{"compound": "TaN", "space_group": "P-6m2", "system": "WC-type structure, under a constant hydrostatic pressure of 8 GPa, in tension along [2-1-10], other stresses relaxed, stress and strain counted from the hydrostatic state", "method": "r2SCAN meta-GGA", "bond distance r_Ta–N (bond with the largest elongation, ε_tensile = 0%) [Å]": 2.210, "bond distance r_Ta–N (bond with the largest elongation, ε_tensile = 1%) [Å]": 2.217, "bond distance r_Ta–N (bond with the largest elongation, ε_tensile = 2.5%) [Å]": 2.227, "bond distance r_Ta–N (bond with the largest elongation, ε_tensile = 5%) [Å]": 2.246, "bond distance r_Ta–N (bond with the largest elongation, ε_tensile = 7.5%) [Å]": 2.264, "bond distance r_Ta–N (bond with the largest elongation, ε_tensile = 10%) [Å]": 2.283}